Task: estimate the r2SCAN+rVV10 result for Se8TlY5 (I-4).
Answer: magnetization M 0.00 μ_B/atom

Q: What does r2SCAN+rVV10 give for K2S2 (P-62m)?
A: The magnetization M is 0.00 μ_B/atom.

Task: estimate the DFT (r2SCAN) result for L21 AlNi2Ta.
Answer: magnetization M 0.00 μ_B/atom

Task: estimate the r2SCAN+U result for Cl3Cr2N (P21/m).
Answer: magnetization M 0.00 μ_B/atom

Q: What does DFT (r2SCAN) give for Al4Mo3N6O3 (P321)?
A: The magnetization M is 0.00 μ_B/atom.

Q: What does DFT (r2SCAN) give for HfMn2O6Zr (R3)?
A: The magnetization M is 0.00 μ_B/atom.

Task: estimate the DFT (r2SCAN) result for Bi3La5 (P63/mcm).
Answer: magnetization M 0.21 μ_B/atom

Q: What does DFT (r2SCAN) give for LiCoCuSi (F-43m)?
A: The magnetization M is 0.00 μ_B/atom.

Task: estimate the r2SCAN+rVV10 result for O11P2V4 (P-1).
Answer: magnetization M 0.00 μ_B/atom

Task: estimate the DFT (r2SCAN) result for O3Rh2 (R-3c).
Answer: magnetization M 0.00 μ_B/atom

Task: estimate the r2SCAN+U result for BaIrMnO6 (P-31c).
Answer: magnetization M 0.00 μ_B/atom

Q: What does r2SCAN+rVV10 give for LaTe2 (Pma2)?
A: The magnetization M is 0.00 μ_B/atom.